Computed values

| formula | space group | system | theory | remark | result |
|---|---|---|---|---|---|
| Ir35Ta65 in amorphous form | - | generated by melt quenching | DFT (PBEsol) | not fully relaxed; a learned potential made the glass | mass density ρ 18.2 g/cm³ |
| cubic CoSi2 | Fm-3m, no. 225 | randomly distributed Pt_Co substitutional defects, 2.9 defects per 100 lattice sites, i.e. 9% of the Co sublattice | DFT (PBEsol) | - | calculated density 5.51 g/cm³; volumetric strain with respect to the ideal crystal with an equal number of sites (error bar of at least 0.5 percentage points) 2.0 % |